When C<sub>14</sub>H<sub>20</sub>AgF<sub>12</sub>N<sub>2</sub>O<sub>2</sub> (space group P2/c) is calculated with r2SCAN+D4, the volume per atom is 9.7 Å³ per atom.
When Fe2Rh5Pt (space group I4/mmm) (-1.5% biaxial strain in the (001) plane) is calculated with r2SCAN, the volume per atom is 13.5 Å³ per atom.